Simulation summary

We ran ωB97M-V//ωB97X-D3(BJ) on the gas-phase dissociation SiHMeCl → SiHMe + Cl (remark: not checked against measurements) and found that its bond dissociation energy at 0 K is 3.66 eV.
When the loss of OH from SnH3(OH) to give SnH3 in the gas phase is calculated with PBE0-D3(BJ)//ωB97X-D3(BJ) (remark: not checked against measurements), the bond dissociation energy at 0 K is 3.70 eV.